DFT results

[hybrid DFT (HSE06)] Cs2MgMnF6 (space group R3m): largest sphere-integrated Mn moment magnitude = 4.31 μB
[DFT (r2SCAN)] Ba2AmRuO6 (space group Fm-3m): μ_Am = 4.85 μB, μ_Ru = -1.33 μB, μ_O = -0.12 μB
[DFT (r2SCAN)] Pd9ZnIn2 (space group P4/mmm): smallest palladium–palladium separation d_min = 2.72 Å, distance between the nearest palladium and zinc atoms = 2.72 Å, distance between the nearest palladium and indium atoms = 2.82 Å
[r2SCAN+rVV10] NaAgSnBr6 (space group P312): average Bader volume per Na atom = 10.0 Å3, average Bader volume per Ag atom = 19.6 Å3, average Bader volume per Sn atom = 14.7 Å3, average Bader volume per Br atom = 37.0 Å3